## Cu₂NiSn [P4/nmm], at the lattice parameters of Ag₂NiSn
HSE12 results
remark: doubtful: it relaxed to a cell whose proportions differ from the given one's by over 8%
density of states within about 0.2 eV of the Fermi level: 0.273 states/eV per atom

## Al₃Co₂Nb₃ [P6̄2m]
optB88-vdW results
density of states within about 0.2 eV of the Fermi level: 0.683 states/eV per atom
spin polarisation near the Fermi level: -1.73 %
largest spin moment on one atom: 0.638 μB

## AgCu₂PSe₄ [P4̄2m], at the lattice parameters of AgCu₂VSe₄
optB88-vdW results
density of states within about 0.2 eV of the Fermi level: 0.969 states/eV per atom

## FeMn₃Pd₄ [P2/m]
vdW-DF2 results
density of states within about 0.2 eV of the Fermi level: 0.688 states/eV per atom
spin polarisation near the Fermi level: -54.31 %
largest spin moment on one atom: 3.732 μB

## Ca₂O₆RuSb [C2/m]
DFT (PBEsol) results
density of states within about 0.2 eV of the Fermi level: 0.438 states/eV per atom
spin polarisation near the Fermi level: -89.76 %
largest spin moment on one atom: 0.745 μB

## Sc3RuIr2Al3 [P-62m], -1.2% uniaxial strain along [0001]
DFT (r2SCAN) results
remark: doubtful
density of states within about 0.2 eV of the Fermi level: 0.743 states/eV per atom

## Hf₃Te₄ [R3̄m]
vdW-DF-cx results
density of states within about 0.2 eV of the Fermi level: 0.883 states/eV per atom

## Co₅Mn₂Ni₃ [Amm2]
DFT (PBEsol) results
density of states within about 0.2 eV of the Fermi level: 1.377 states/eV per atom
spin polarisation near the Fermi level: 1.46 %
largest spin moment on one atom: 1.371 μB

## Al₂Cu₂NiPtTi₂ [P4̄m2]
DFT (PBEsol) results
density of states within about 0.2 eV of the Fermi level: 0.467 states/eV per atom
shear modulus (Hill average): 55.77 GPa
Young's modulus (Hill average): 151.0 GPa
elastic constant C11: 277.6 GPa
elastic constant C12: 75.41 GPa
elastic constant C13: 160.1 GPa

## Li₇Sn [P1̄], at the lattice parameters of Li₇Al
DFT (PBEsol) results
density of states within about 0.2 eV of the Fermi level: 0.322 states/eV per atom
shear modulus (Hill average): 10.31 GPa
Young's modulus (Hill average): 26.79 GPa
Poisson's ratio (Hill average): 0.299
longitudinal speed of sound in a polycrystal: 4.322 km/s
transverse speed of sound in a polycrystal: 2.312 km/s

## PtSe₆Ti₂ [C2/m], at 1.5 GPa
r2SCAN+D3(BJ) results
density of states within about 0.2 eV of the Fermi level: 0.104 states/eV per atom

## Ce₂CuRuSi₂ [P4̄m2]
mBEEF results
density of states within about 0.2 eV of the Fermi level: 1.353 states/eV per atom
spin polarisation near the Fermi level: 61.47 %
largest spin moment on one atom: 0.992 μB

## Ba₃Pb₂Sn₂Zn₂ [Cm]
r2SCAN+SOC results
density of states within about 0.2 eV of the Fermi level: 0.245 states/eV per atom

## Ge₃Sn [I4̄2d]
DFT (PBEsol) results
density of states within about 0.2 eV of the Fermi level: 0.028 states/eV per atom

## Cr₃GaN [Cmcm], at the lattice parameters of Ti₃GaN
DFT (r2SCAN) results
density of states within about 0.2 eV of the Fermi level: 0.569 states/eV per atom
spin polarisation near the Fermi level: 33.55 %
largest spin moment on one atom: 2.892 μB

## Ni₄Ta [I4/m]
SOGGA11 results
density of states within about 0.2 eV of the Fermi level: 1.390 states/eV per atom

## Hf₃Ru₂Ti [Amm2]
rVV10 results
density of states within about 0.2 eV of the Fermi level: 0.954 states/eV per atom

## SrCoCuZn [R3m]
TASK results
density of states within about 0.2 eV of the Fermi level: 1.053 states/eV per atom
mean Fermi velocity: 2.356 10⁵ m/s
spin polarisation near the Fermi level: -67.24 %
largest spin moment on one atom: 1.711 μB

## Pt₅Rh₂ [C2/m]
LDA (VWN) results
density of states within about 0.2 eV of the Fermi level: 1.862 states/eV per atom

## 1T-vanadium disulfide, at 6 GPa
SCAN+rVV10 results
density of states within about 0.2 eV of the Fermi level: 0.652 states/eV per atom
mean Fermi velocity: 3.575 10⁵ m/s

## C15 Co₂Y, +0.8% equibiaxial strain in (111)
mBEEF results
density of states within about 0.2 eV of the Fermi level: 0.741 states/eV per atom
spin polarisation near the Fermi level: -51.28 %
largest spin moment on one atom: 1.257 μB

## Zr4BN3 [Pm-3m]
DFT (PBEsol) results
density of states within about 0.2 eV of the Fermi level: 0.314 states/eV per atom

## Au5AgSb [P4/mmm], -3% biaxial strain in the (100) plane
hybrid DFT (HSE06) results
density of states within about 0.2 eV of the Fermi level: 0.299 states/eV per atom

## TiHf5NiPt [Pmm2]
DFT (PBEsol) results
density of states within about 0.2 eV of the Fermi level: 1.163 states/eV per atom

## Ti5Ta [P-62m], -1.2% uniaxial strain along [0001]
hybrid DFT (HSE06) results
density of states within about 0.2 eV of the Fermi level: 0.913 states/eV per atom
energy relative to the unstrained cell: 1.599 meV/atom
uniaxial stress, positive in tension: -2.551 GPa

## RuSc₄ [R3̄m]
DFT (r2SCAN) results
density of states within about 0.2 eV of the Fermi level: 0.999 states/eV per atom

## AlPd₆Ta [P4/mmm], uniaxial strain ∥ [001]: +1%
DFT (PBEsol) results
density of states within about 0.2 eV of the Fermi level: 0.117 states/eV per atom
energy relative to the unstrained cell: 0.902 meV/atom
uniaxial stress, positive in tension: 2.014 GPa

## Re₃TaTi [Fmm2], at 10 GPa
MVS results
density of states within about 0.2 eV of the Fermi level: 0.495 states/eV per atom

## MgLa2FeO6 [C2/m], at 6 GPa
DFT (PBEsol) results
density of states within about 0.2 eV of the Fermi level: 0.508 states/eV per atom
spin polarisation near the Fermi level: -100 %
largest spin moment on one atom: 1.645 μB

## lanthanum bismuthide [Pm3̄m]
rev-vdW-DF2 results
density of states within about 0.2 eV of the Fermi level: 0.969 states/eV per atom
mean Fermi velocity: 3.388 10⁵ m/s

## Ir₂Mo₅Ti [P4̄m2], uniaxial strain ∥ [100]: +4.5%
hybrid DFT (HSE06) results
density of states within about 0.2 eV of the Fermi level: 0.572 states/eV per atom

## Al₂Nb₅W [P4̄m2]
HSEsol results
density of states within about 0.2 eV of the Fermi level: 0.756 states/eV per atom